DFT results

## CH₃Br bound to the Si-terminated (210) face of TiSi (unit cell with b < c < a)
r²SCAN+rVV10//rev-vdW-DF2 results
remark: the same calculation in rev-vdW-DF2 missed its lab check on binding energies
Gibbs adsorption energy within the harmonic approximation at 200 °C and 10 Pa: 0.28 eV
Gibbs adsorption energy within the harmonic approximation at 300 °C and 10 Pa: 0.50 eV
Gibbs adsorption energy within the harmonic approximation at 400 °C and 10 Pa: 0.72 eV

## SiH₂Br₂ adsorbate on TaSi₂(101̄2), Si-terminated
optB88-vdW//rev-vdW-DF2 results
remark: the same calculation in rev-vdW-DF2 missed its lab check on binding energies; some starts fell apart, so it may be short-lived
Gibbs adsorption energy within the harmonic approximation at 200 °C and 10 Pa: 0.43 eV
Gibbs adsorption energy within the harmonic approximation at 300 °C and 10 Pa: 0.69 eV
Gibbs adsorption energy within the harmonic approximation at 400 °C and 10 Pa: 0.95 eV

## C2H6 adsorbed on W(110)
optB88-vdW//rev-vdW-DF2 results
remark: the same calculation in rev-vdW-DF2 missed its lab check on binding energies
Gibbs adsorption energy within the harmonic approximation at 200 °C and 10 Pa: 0.67 eV
Gibbs adsorption energy within the harmonic approximation at 300 °C and 10 Pa: 0.86 eV
Gibbs adsorption energy within the harmonic approximation at 400 °C and 10 Pa: 1.05 eV

## SiI₄ on Ni/Si-terminated NiSi(111)
rev-vdW-DF2 results
remark: this method missed its lab check on binding energies; some starts fell apart, so it may be short-lived
Gibbs adsorption energy within the harmonic approximation at 200 °C and 10 Pa: 0.52 eV
Gibbs adsorption energy within the harmonic approximation at 300 °C and 10 Pa: 0.78 eV
Gibbs adsorption energy within the harmonic approximation at 400 °C and 10 Pa: 1.04 eV

## HMe-amd adsorbed on Ni-terminated δ-Ni2Si(100) (axes b < a < c), HMe-amd: N,N'-dimethylacetamidine
rev-vdW-DF2 results
remark: this method missed its lab check on binding energies
Gibbs adsorption energy within the harmonic approximation at 200 °C and 10 Pa: -0.51 eV
Gibbs adsorption energy within the harmonic approximation at 300 °C and 10 Pa: -0.21 eV
Gibbs adsorption energy within the harmonic approximation at 400 °C and 10 Pa: 0.08 eV

## SiCl₄ adsorbed on tetragonal MoSi₂(110) with mixed Mo/Si termination
rev-vdW-DF2 results
remark: this method missed its lab check on binding energies
Gibbs adsorption energy within the harmonic approximation at 200 °C and 10 Pa: -0.64 eV
Gibbs adsorption energy within the harmonic approximation at 300 °C and 10 Pa: -0.41 eV
Gibbs adsorption energy within the harmonic approximation at 400 °C and 10 Pa: -0.18 eV

## SiH₃N(CH₃)₂ on Co/Si-terminated CoSi(100)
optB88-vdW//rev-vdW-DF2 results
remark: the same calculation in rev-vdW-DF2 missed its lab check on binding energies; some starts fell apart, so it may be short-lived
Gibbs adsorption energy within the harmonic approximation at 200 °C and 10 Pa: -0.55 eV
Gibbs adsorption energy within the harmonic approximation at 300 °C and 10 Pa: -0.26 eV
Gibbs adsorption energy within the harmonic approximation at 400 °C and 10 Pa: 0.02 eV

## Mo(PhEt)2 adsorbed on Mo(111), PhEt: ethylbenzene
optB88-vdW//rev-vdW-DF2 results
remark: the same calculation in rev-vdW-DF2 missed its lab check on binding energies; some starts fell apart, so it may be short-lived
Gibbs adsorption energy within the harmonic approximation at 200 °C and 10 Pa: -0.90 eV
Gibbs adsorption energy within the harmonic approximation at 300 °C and 10 Pa: -0.62 eV
Gibbs adsorption energy within the harmonic approximation at 400 °C and 10 Pa: -0.34 eV

## CO2 adsorbed on Cu(111)
optB88-vdW//rev-vdW-DF2 results
remark: the same calculation in rev-vdW-DF2 missed its lab check on binding energies
Gibbs adsorption energy within the harmonic approximation at 200 °C and 10 Pa: 0.75 eV
Gibbs adsorption energy within the harmonic approximation at 300 °C and 10 Pa: 0.94 eV
Gibbs adsorption energy within the harmonic approximation at 400 °C and 10 Pa: 1.12 eV

## AlHI₂ on Al/Co-terminated CoAl(110)
r²SCAN+rVV10//rev-vdW-DF2 results
remark: the same calculation in rev-vdW-DF2 missed its lab check on binding energies; an adsorbate has partly split; some starts fell apart, so it may be short-lived; the slab's lower magnetic state isn't used
Gibbs adsorption energy within the harmonic approximation at 200 °C and 10 Pa: -2.48 eV
Gibbs adsorption energy within the harmonic approximation at 300 °C and 10 Pa: -2.21 eV
Gibbs adsorption energy within the harmonic approximation at 400 °C and 10 Pa: -1.94 eV

## RuCl3 adsorbed on Ru/Si-terminated CsCl-type RuSi(110)
r²SCAN+rVV10//rev-vdW-DF2 results
remark: the same calculation in rev-vdW-DF2 missed its lab check on binding energies
Gibbs adsorption energy within the harmonic approximation at 200 °C and 10 Pa: -2.69 eV
Gibbs adsorption energy within the harmonic approximation at 300 °C and 10 Pa: -2.38 eV
Gibbs adsorption energy within the harmonic approximation at 400 °C and 10 Pa: -2.08 eV

## AlH3 adsorbed on Al-terminated Al3Ta(110)
rev-vdW-DF2 results
remark: this method missed its lab check on binding energies
Gibbs adsorption energy within the harmonic approximation at 200 °C and 10 Pa: -0.89 eV
Gibbs adsorption energy within the harmonic approximation at 300 °C and 10 Pa: -0.64 eV
Gibbs adsorption energy within the harmonic approximation at 400 °C and 10 Pa: -0.39 eV